First-principles data

According to rev-vdW-DF2, O2 adsorbed on Ir(111) already carrying 5.8 O adatoms per square nanometre (lateral cell area: 1.03 nm²) has a shortest interfacial O–Ir bond, adsorbate O to surface Ir of 1.98 Å and an O–O bond length in the adsorbate of 1.40 Å.